Computed values

1. V3PN in Cmcm: DFT-r2SCAN ρ_calc 5.99 g/cc, energy above the lowest-energy combination of other phases 17 meV/atom, cohesive energy 5.49 eV/atom, DOS(E_F) 0.63 per eV per atom